1. polar orthorhombic hafnia (No. 29), indium-on-hafnium substitution, charge 0, spin 1/2, about C1 symmetry, nucleus: O with 3 Hf at 2.05 to 2.15 Å, 4.92 Å from the atom with the most spin: PBEsol on HSE06 geometries (remark: a lower, rearranged state exists; the electron may be partly the host's own) isotropic ¹⁷O hyperfine constant A<sub>iso</sub> -2.85 MHz, anisotropic part b of the ¹⁷O hyperfine interaction (A∥ = a<sub>iso</sub> + 2b) -7.76 MHz, ¹⁷O NQCC 0.79 MHz, site spin magnetisation (Voronoi-cell integration) 0.049 electrons
2. alpha-Al2O3 (R-3c), Hf on Al's site next to a vacancy of Al, charge +1, spin 3/2, about C1 symmetry, nucleus: O with 4 Al at 1.87 to 1.99 Å, 4.85 Å from the atom with the most spin: r²SCAN on HSE06 geometries (remark: the ground state is unsure; in a test radical the isotropic part was over 25% off the all-electron value) isotropic ¹⁷O hyperfine constant A<sub>iso</sub> -11.6 MHz, anisotropic part b of the ¹⁷O hyperfine interaction (A∥ = a<sub>iso</sub> + 2b) -8.50 MHz